{"formula": "Pb2Sn4S3Se3", "sg": "P-3m1", "case": "(10-10) surface, 3.6 Å film", "xc": "DFT-r2SCAN", "mean nearest-neighbour distance [Å]": 2.620, "film thickness measured between the outermost atomic centers [Å]": 3.105, "closest atom–atom distance [Å]": 2.448}
{"formula": "MgNi6Ga8", "sg": "R-3", "case": "(0001) surface plane, 9.6 Å slab", "xc": "DFT-r2SCAN", "mean nearest-neighbour distance [Å]": 2.407, "film thickness measured between the outermost atomic centers [Å]": 8.125, "closest atom–atom distance [Å]": 2.389}
{"formula": "PtCu", "sg": "I4_1/amd", "case": "(001) surface plane, 9.5 Å slab", "xc": "DFT-r2SCAN", "mean nearest-neighbour distance [Å]": 2.653, "film thickness measured between the outermost atomic centers [Å]": 7.558, "closest atom–atom distance [Å]": 2.647}
{"formula": "MoReS3Se", "sg": "P2/m", "case": "2D slab, N = 2 layers", "xc": "r2SCAN+D3(BJ)", "mean nearest-neighbour distance [Å]": 2.399, "height difference Δz between the highest and lowest atoms [Å]": 9.414, "average interlayer spacing [Å]": 6.190}